Calculated properties

Task: estimate the PBEsol with spin–orbit coupling result for SrAu5 in P6/mmm.
Answer: TCR at 300 K 0.34 % per K, electrical resistivity at 77 K 3.6 μΩ cm, lowest 8 nm nanowire resistivity among the three axes at 300 K 19 μΩ cm, 300 K current-weighted mean free path of conduction electrons 10 nm, Drude scattering time τ at 300 K 12 fs and electronic thermal conductivity from the Wiedemann–Franz law at 300 K 46 W/mK

Task: estimate the DFT-r2SCAN result for Sc4ZrN5 in Immm.
Answer: TCR at 300 K 0.52 % per K, electrical resistivity at 77 K 0.56 μΩ cm, lowest 8 nm nanowire resistivity among the three axes at 300 K 29 μΩ cm, 300 K current-weighted mean free path of conduction electrons 14 nm, Drude scattering time τ at 300 K 17 fs and electronic thermal conductivity from the Wiedemann–Franz law at 300 K 46 W/mK

Task: estimate the DFT-r2SCAN result for ScRuGa3 in Pm-3m.
Answer: TCR at 300 K 0.36 % per K, electrical resistivity at 77 K 4.9 μΩ cm, lowest 8 nm nanowire resistivity among the three axes at 300 K 61 μΩ cm, 300 K current-weighted mean free path of conduction electrons 8.2 nm, Drude scattering time τ at 300 K 13 fs and electronic thermal conductivity from the Wiedemann–Franz law at 300 K 25 W/mK

Q: What does DFT-r2SCAN give for Y4CN in Imma?
A: The TCR at 300 K is 0.40 % per K, the electrical resistivity at 77 K is 6.4 μΩ cm, the lowest 8 nm nanowire resistivity among the three axes at 300 K is 76 μΩ cm, the 300 K current-weighted mean free path of conduction electrons is 4.5 nm, the Drude scattering time τ at 300 K is 14 fs and the electronic thermal conductivity from the Wiedemann–Franz law at 300 K is 14 W/mK.

Q: What does PBEsol with spin–orbit coupling give for pyrite CuTe2?
A: The TCR at 300 K is 0.34 % per K, the electrical resistivity at 77 K is 13 μΩ cm, the lowest 8 nm nanowire resistivity among the three axes at 300 K is 89 μΩ cm, the 300 K current-weighted mean free path of conduction electrons is 3.9 nm, the Drude scattering time τ at 300 K is 7.8 fs and the electronic thermal conductivity from the Wiedemann–Franz law at 300 K is 12 W/mK.

Task: estimate the PBEsol with spin–orbit coupling result for SrAu3In3 in Pmmn.
Answer: TCR at 300 K 0.34 % per K, electrical resistivity at 77 K 5.6 μΩ cm, lowest 8 nm nanowire resistivity among the three axes at 300 K 33 μΩ cm, 300 K current-weighted mean free path of conduction electrons 7.9 nm, Drude scattering time τ at 300 K 10 fs and electronic thermal conductivity from the Wiedemann–Franz law at 300 K 29 W/mK

Task: estimate the DFT-r2SCAN result for Y3Ru in Pnma.
Answer: TCR at 300 K 0.35 % per K, electrical resistivity at 77 K 27 μΩ cm, lowest 8 nm nanowire resistivity among the three axes at 300 K 150 μΩ cm, 300 K current-weighted mean free path of conduction electrons 2.9 nm, Drude scattering time τ at 300 K 11 fs and electronic thermal conductivity from the Wiedemann–Franz law at 300 K 5.5 W/mK

Task: estimate the DFT-r2SCAN result for SmZn5 in P6/mmm.
Answer: TCR at 300 K 0.35 % per K, electrical resistivity at 77 K 4.5 μΩ cm, lowest 8 nm nanowire resistivity among the three axes at 300 K 26 μΩ cm, 300 K current-weighted mean free path of conduction electrons 7.5 nm, Drude scattering time τ at 300 K 9.2 fs and electronic thermal conductivity from the Wiedemann–Franz law at 300 K 32 W/mK

Task: estimate the DFT-r2SCAN result for CaPtSi in P2_13.
Answer: TCR at 300 K 0.37 % per K, electrical resistivity at 77 K 4.4 μΩ cm, lowest 8 nm nanowire resistivity among the three axes at 300 K 58 μΩ cm, 300 K current-weighted mean free path of conduction electrons 14 nm, Drude scattering time τ at 300 K 22 fs and electronic thermal conductivity from the Wiedemann–Franz law at 300 K 27 W/mK

Q: What does DFT-r2SCAN give for In2Ti5N3 in R-3m?
A: The TCR at 300 K is 0.44 % per K, the electrical resistivity at 77 K is 4.5 μΩ cm, the lowest 8 nm nanowire resistivity among the three axes at 300 K is 73 μΩ cm, the 300 K current-weighted mean free path of conduction electrons is 3.7 nm, the Drude scattering time τ at 300 K is 9.9 fs and the electronic thermal conductivity from the Wiedemann–Franz law at 300 K is 12 W/mK.

Task: estimate the PBEsol with spin–orbit coupling result for TaV4W in F-43m.
Answer: TCR at 300 K 0.41 % per K, electrical resistivity at 77 K 1.1 μΩ cm, lowest 8 nm nanowire resistivity among the three axes at 300 K 42 μΩ cm, 300 K current-weighted mean free path of conduction electrons 17 nm, Drude scattering time τ at 300 K 30 fs and electronic thermal conductivity from the Wiedemann–Franz law at 300 K 55 W/mK

Q: What does DFT-r2SCAN give for La2RhN3 in Immm?
A: The TCR at 300 K is 0.44 % per K, the electrical resistivity at 77 K is 1.7 μΩ cm, the lowest 8 nm nanowire resistivity among the three axes at 300 K is 8.9 μΩ cm, the 300 K current-weighted mean free path of conduction electrons is 11 nm, the Drude scattering time τ at 300 K is 19 fs and the electronic thermal conductivity from the Wiedemann–Franz law at 300 K is 41 W/mK.